First-principles data

LaAgK₂Cl₆ [P2₁/c] was studied in r2SCAN+rVV10, where its distance to the next valence band equals 0.00 eV.
Within r2SCAN+rVV10, C13H8Cl2N6O2 [P-1] is found to have a distance to the next valence band of 0.05 eV.
HfURb₂O₆ [Fm3̄m] was studied in r2SCAN meta-GGA, where its distance to the next valence band equals 0.00 eV.
Within r2SCAN meta-GGA, AgNO3 [Pbca] is found to have a distance to the next valence band of 0.10 eV.
Within r2SCAN+rVV10, InPb₂NaCl₈ [P2/m] is found to have a distance to the next valence band of 0.29 eV.
Within r2SCAN meta-GGA, GaNaCl₂F₂ [Cmcm] is found to have a distance to the next valence band of 0.10 eV.
Within r2SCAN+rVV10, C6H7NO5 [P-1] is found to have a distance to the next valence band of 0.00 eV.
HfY₂Rb₂S₆ [C2/m] was studied in r2SCAN+rVV10, where its distance to the next valence band equals 0.00 eV.
Within r2SCAN+rVV10, C₁₃H₁₇Cl₂NO [P2₁] is found to have a distance to the next valence band of 0.00 eV.
CdK₂RbCl₅ [Immm] was studied in r2SCAN+rVV10, where its distance to the next valence band equals 0.11 eV.
AcRhH6 [R-3m] was studied in r2SCAN meta-GGA, where its distance to the next valence band equals 0.00 eV.
InBiBa₂Se₅ [Cmc2₁] was studied in r2SCAN+rVV10, where its distance to the next valence band equals 0.31 eV.
Within r2SCAN meta-GGA, AuSiP [R3m] is found to have a distance to the next valence band of 0.70 eV.
MgLaCsBr₆ [P3̄1c] was studied in r2SCAN+rVV10, where its distance to the next valence band equals 0.00 eV.
GaCd₂CuTe₄ [I4̄2m] was studied in r2SCAN+rVV10, where its distance to the next valence band equals 0.00 eV.
C₈H₁₆N₆O₆S₂ [P1̄] was studied in r2SCAN+rVV10, where its distance to the next valence band equals 0.01 eV.
Within r2SCAN meta-GGA, IrSbS [Pca2₁] is found to have a distance to the next valence band of 0.00 eV.
C₄H₄Br₄O₄Pb₃ [Pbcn] was studied in r2SCAN+rVV10, where its distance to the next valence band equals 0.00 eV.
La2YRhO6 [P21/c] was studied in r2SCAN meta-GGA, where its distance to the next valence band equals 0.00 eV.
Within r2SCAN meta-GGA, HgBiKF₆ [P3̄1c] is found to have a distance to the next valence band of 0.00 eV.
Cd₂Mg₂RbAs₃ [R3̄m] was studied in r2SCAN+rVV10, where its distance to the next valence band equals 0.00 eV.
HfIn₃Y₃Se₈ [R3̄m] was studied in r2SCAN+rVV10, where its distance to the next valence band equals 0.78 eV.
Within r2SCAN+rVV10, MgGeF₆·6H₂O [P2₁/c] is found to have a distance to the next valence band of 0.00 eV.
Within r2SCAN meta-GGA, Zn₃CaK₄F₁₂ [Im3̄m] is found to have a distance to the next valence band of 0.34 eV.